First-principles data

Task: estimate the r²SCAN result for a (121)-oriented orthorhombic BaMg₅Sn₂ surface (Immm).
Answer: E_surf 0.62 J/m^2